Q: What does r2SCAN+rVV10 give for rhombohedral vanadium disulfide (VS$_2$) (R$\bar{3}$m)?
A: The electric field gradient (EFG) V$_{zz}$ at vanadium nuclei is -5.30 ×10²¹ V/m², the EFG asymmetry parameter η at the V site is 0.00, the magnitude of C$_Q$(V) is 6.66 MHz, the frequency of the uppermost V NQR line is 1.43 MHz, the electric field gradient (EFG) V$_{zz}$ at sulfur nuclei is -4.23 ×10²¹ V/m² and the EFG asymmetry parameter η at the S site is 0.00.

Task: estimate the DFT-r2SCAN result for monoclinic LaCdB$_5$O$_{10}$ (P2$_1$/c).
Answer: electric field gradient (EFG) V$_{zz}$ at lanthanum nuclei -14.5 ×10²¹ V/m², EFG asymmetry parameter η at the La site 0.64, magnitude of C$_Q$(La) 72.4 MHz, frequency of the uppermost La NQR line 14.8 MHz, electric field gradient (EFG) V$_{zz}$ at cadmium nuclei 7.40 ×10²¹ V/m² and EFG asymmetry parameter η at the Cd site 0.75

Q: What does DFT-r2SCAN give for orthorhombic yttrium metaborate (YB$_3$O$_6$) (Ibam)?
A: The electric field gradient (EFG) V$_{zz}$ at yttrium nuclei is 9.14 ×10²¹ V/m² and the EFG asymmetry parameter η at the Y site is 0.51.

Q: What does r2SCAN+rVV10 give for monoclinic C$_4$H$_{10}$Cl$_4$MoO$_2$ (Cc)?
A: The electric field gradient (EFG) V$_{zz}$ at molybdenum nuclei is -12.0 ×10²¹ V/m², the EFG asymmetry parameter η at the Mo site is 0.45, the magnitude of C$_Q$(Mo) is 6.37 MHz and the frequency of the uppermost Mo NQR line is 1.84 MHz.